Computed values

compound & space group & case & functional & remark & result \\
\hline
Au$_2$Cu$_3$In & P$\bar{6}$2m, No. 189 & (10$\bar{1}$0)-oriented surface, 12.7 Å thick layer & r2SCAN+SOC & doubtful: the cells may differ in a second way, such as a distortion that only some of them made, so their differences needn't come from the stated change & density of electronic states g(E) within roughly 0.2 eV on either side of the Fermi level 0.297 states/eV per atom \\
KNaO & Cmmm, No. 65 & - & DFT (PBEsol) & - & V/N 20.5 Å³ per atom \\
SrCoSeO$_6$ & P312, No. 149 & (11$\bar{2}$0)-oriented surface, 4.9 Å thick layer & HISS & - & magnetic moment per atom 0.33 Bohr magnetons per atom \\
Sr$_3$PdSn$_3$Bi$_2$ & P31m, No. 157 & neutral Sr vacancy, supercell size: 27 atoms, reference: pure elements & DFT-LDA & doubtful: it includes the strain energy of another functional's geometry & formation energy 3.06 eV \\
zinc-blende manganese mononitride & - & - & DFT (PBEsol) & doubtful: a reported test of magnetic order or of stability may not show what is said of it & density of electronic states g(E) within roughly 0.4 eV on either side of the Fermi level 0.926 states/eV per atom \\
V$_3$Mn$_2$Al$_2$ & R$\bar{3}$m, No. 166 & neutral vanadium vacancy (4-fold site), 28-atom simulation cell & BLYP & doubtful & density of electronic states g(E) within roughly 0.4 eV on either side of the Fermi level 0.867 states/eV per atom; spin polarization near the Fermi level -18.90 %; total spin moment m$_s$ of the cell 7.465 μ_B; maximum spin magnetic moment on a single atom 2.378 μ_B \\
β-MoGe2 & I4/mmm & Mn substituting for Ge, 25% Mn & OFR2 & - & density of electronic states g(E) within roughly 0.4 eV on either side of the Fermi level 0.549 states/eV per atom; spin polarization near the Fermi level 52.11 %; total spin moment m$_s$ of the cell 3.141 μ_B; maximum spin magnetic moment on a single atom 3.272 μ_B \\
TaTi$_7$N$_4$ & Immm, No. 71 & dopants close together & hybrid DFT (HSE06) & doubtful: it includes the strain energy of another functional's geometry & pairwise interaction energy ΔE$_{int}$ (positive = repulsive) 0.145 eV \\
Fe5Al8 & I-43m & Ru substituting for Fe (13-fold site), 1 in 10 & DFT (r2SCAN) & - & lattice constant a 8.819 Å; mean dopant–neighbour distance over the 13 closest atoms 2.700 Å; lattice volume change on a per-atom basis 1.530 % \\
ordered Cs$_{0.5}$Rb$_{1.5}$TeCl$_4$Br$_2$ & P$\bar{4}$m2, No. 115 & - & hybrid DFT (HSE06) & - & excess enthalpy over a mechanical mixture of I4/mmm Cs$_2$TeCl$_4$Br$_2$ and I4/mmm Rb$_2$TeCl$_4$Br$_2$ 0.757 meV per atom \\
Sr$_2$Au$_2$Sb & C2/m, No. 12 & neutral Au self-interstitial, 30-atom simulation cell & DFT (r2SCAN) & - & density of electronic states g(E) within roughly 0.4 eV on either side of the Fermi level 0.347 states/eV per atom \\
Cu2HgGeSSe3 & Cm & - & hybrid DFT (HSE06) & - & theoretical band-gap energy 0.67 eV \\
RhAl$_8$ & I4/mmm, No. 139 & (1 0 0)-oriented surface, 4.2 Å thick layer & DFT (r2SCAN) & - & theoretical band-gap energy 0.00 eV \\
In$_2$GeSTe$_2$ & P3m1, No. 156 & - & DFT (PBEsol) & - & c$_{33}$ 58.83 GPa; c$_{44}$ 14.25 GPa; ν$_{VRH}$ 0.365; longitudinal sound speed in the polycrystalline material 3.341 km/s; aggregate shear-wave velocity V$_S$ 1.542 km/s; Debye temperature from elastic constants 175.5 K \\
SrAg$_2$GaSn & Imm2, No. 44 & - & DFT (PBEsol) & - & density of electronic states g(E) within roughly 0.2 eV on either side of the Fermi level 0.480 states/eV per atom; G$_{VRH}$ 23.38 GPa; Hill-averaged Young's modulus 62.36 GPa; ν$_{VRH}$ 0.334; longitudinal sound speed in the polycrystalline material 3.608 km/s; aggregate shear-wave velocity V$_S$ 1.803 km/s \\
HfNb2Se6 & - & Sb substituting for Nb in a sheet, 1 in 6 & DFT (PBEsol) & - & ΔE$_{sub}$ 2.26 eV \\
V6RuPd & Pm-3 & neutral Pd vacancy, 32-atom cell, from the pure elements & r2SCAN+D3(BJ) & - & formation energy 4.40 eV \\
Ga$_4$NP$_2$Sb & Pmm2, No. 25 & neutral Ga vacancy (next to 4 P), 32-atom simulation cell & DFT (r2SCAN) & - & average nearest-neighbor outward relaxation at the defect site -0.226 Å; maximum change in position of a host atom 0.384 Å \\
Al$_3$BNP$_3$ & P1, No. 1 & - & PET-OMat-S (machine-learned potential) & - & V/N 15.8 Å³ per atom \\
SrPt$_3$Ga$_2$ & P6/mmm, No. 191 & neutral Sr antisite on the Ga site, supercell size: 36 atoms, reference: pure elements & PET-OMat-S (machine-learned potential) & - & formation energy 2.45 eV \\
ordered RuGe$_{0.5}$Sn$_{0.5}$ & P4/mmm, No. 123 & neutral Ru antisite on the Sn site, supercell size: 32 atoms, reference: pure elements & SevenNet-l3i5 (machine-learned potential) & doubtful: it relaxed to a cell whose proportions differ from the given one's by over 8% & formation energy -0.50 eV \\
HgP$_2$ & P4$_3$2$_1$2, No. 96 & (0 0 1)-oriented surface, 4.9 Å thick layer & r2SCAN+SOC & doubtful: it includes the strain energy of another functional's geometry & specific surface energy 0.41 J/m2 \\
Na$_2$AgCl$_3$ & Immm, No. 71 & (1 0 0)-oriented surface, 7.9 Å thick layer & PBEsol+D3(BJ) & - & conduction band minimum below the vacuum level 3.02 eV \\
SiO2 & P1 & Mg substituting for Si (site 2 of 4), 1 in 8 & DD-RSH-CAM & - & theoretical ε(lowest unoccupied) − ε(highest occupied) 6.034 eV; total spin moment m$_s$ of the cell 2 μ_B; maximum spin magnetic moment on a single atom 0.769 μ_B \\